r²SCAN gives Coᵢ migration in aluminum nitride (+1 charge state, unpaired electrons: 2) (remark: this method missed its lab check) a migration barrier (within the (0 0 1) plane) of 1.55 eV. CCSD(T) embedded in RPA+ predicts that Ni migration by the interstitial mechanism in SrTiO3 (tetragonal, charge +2) (remark: At the highest saddle the closed shell isn't the lowest electronic state; If the spin changes on the way, to 2 unpaired electrons, the barrier in r2SCAN could be as low as 1.77 eV; If the spin changes on the way, to 2 unpaired electrons, the barrier in HSE06 could be as low as 1.78 eV; this method missed its lab check) has a migration barrier (in all three dimensions) of 2.95 eV. r²SCAN predicts that Heᵢ migration in rhombohedral lanthanum aluminate (space group R3̄c, #167) (neutral) has a migration barrier (in all three dimensions) of 0.92 eV. CCSD(T) embedded in RPA+ predicts that C migration by the interstitial mechanism in InP (zinc-blende, charge 0, unpaired electrons: 2) (remark: If the spin changes on the way, to 0 unpaired electrons, the barrier in r2SCAN could be as low as 1.05 eV; If the spin changes on the way, to 0 unpaired electrons, the barrier in HSE06 could be as low as 1.12 eV; The region's orbitals weren't clearly set apart from the rest in both structures, so the two regions may not be alike; The program warned of embedding_orbital_count_uncertain) has a migration barrier (in all three dimensions) of 1.26 eV. r²SCAN predicts that Naᵢ migration in ordered crystalline IGZO (+1 charge state) (remark: this method missed its lab check) has a migration barrier (along [0 1 0]) of 0.79 eV. RPA+ on HSE06's orbitals gives Znᵢ migration in orthorhombic yttrium fluoride (+2 charge state) (remark: this method missed its lab check) a migration barrier (along [0 1 0]) of 1.52 eV. HSE06 gives Laᵢ migration in monoclinic zirconia (+3 charge state) (remark: this method missed its lab check) a migration barrier (along [1 -1 0]) of 2.18 eV. RPA+ on HSE06's orbitals gives Cr migration by the interstitial mechanism in Si3N4 (β-phase, charge +1, unpaired electrons: 5) (remark: this method missed its lab check) a migration barrier (along [0 0 1]) of 0.09 eV. r²SCAN gives Sbᵢ migration in α-quartz germanium dioxide (space group P3₁21, #152) (+3 charge state) a migration barrier (along [0 0 1]) of 0.92 eV and a upper bound on the migration barrier (in all three dimensions) of 1.00 eV. r2SCAN on a learned potential's paths predicts that barium vacancy diffusion in barium germanate (space group P2₁2₁2₁, #19) (ion charge: 2, path: the easiest) has a migration barrier of 1.01 eV. RPA+ on HSE06's orbitals gives C migration by the interstitial mechanism in BN (zinc-blende, charge 0) (remark: In earlier runs, with structures that HSE06 relaxed itself, its barrier was 1.75 eV, so r2SCAN's may not suit this or the later methods; this method missed its lab check) a migration barrier (in all three dimensions) of 1.92 eV. r2SCAN on a learned potential's paths gives Tiᵢ migration in Ti₅Ga₃Al (space group P6₃/mcm, #193) (path: the easiest) a migration barrier of 0.34 eV. HSE06 predicts that vacancy-assisted diffusion of substitutional chlorine on oxygen sites in wurtzite beryllium oxide (space group P6₃mc, #186) (+3 charge state) (remark: The guest and the vacancy have formal charges of one sign, so they may repel, and be kept together only by the definition) has a migration barrier (within the (0 0 1) plane) of 2.46 eV and a top of the highest hop in which the guest moves of 1.29 eV. RPA+ on r2SCAN's orbitals predicts that Sn migration by the vacancy mechanism in SiC (4H, on Si's site, paired with a vacancy of Si, charge 0, unpaired electrons: 2) (remark: The program warned of lost_moment; this method missed its lab check) has a migration barrier (within the (0 0 1) plane) of 6.26 eV. HSE06 gives vacancy-assisted diffusion of substitutional silicon on aluminum sites in θ-alumina (-2 charge state) (remark: this method missed its lab check) a migration barrier (along [0 1 0]) of 3.54 eV. HSE06 gives Feᵢ migration in ordered zinc-blende SiGe (+1 charge state, unpaired electrons: 3) (remark: The search reached its limit of time before it had tried every likely hop, so a lower path is likelier than usual) a migration barrier (in all three dimensions) of 0.64 eV.